compound & space group & functional & volume [Å³/atom] \\
\hline
orthorhombic SrMg$_5$Cu$_2$ & No. 71 & r2SCAN meta-GGA & 23 \\
Ca3TeO6 & R-3 & r2SCAN meta-GGA & 14 \\